DFT results

Crystal; System; Method; Remark; Lattice thermal conductivity at 300 K (1e17 defects/cm³) [W/(m K)]; Lattice thermal conductivity at 300 K (1e18 defects/cm³) [W/(m K)]; Lattice thermal conductivity at 300 K (1e19 defects/cm³) [W/(m K)]; Lattice thermal conductivity at 300 K (1e20 defects/cm³) [W/(m K)]; Lattice thermal conductivity at 300 K (1e21 defects/cm³) [W/(m K)]
B1 MgO; point defect Nb_Mg, charge q = 0, 2S = 3; PBEsol (partly with r2SCAN force constants) + T-matrix and Boltzmann transport; "the same calculation in r2SCAN missed its lab check; leaves out scattering by the defect's spin or reorientation"; 54.2; 53.9; 51.6; 40.1; 19.2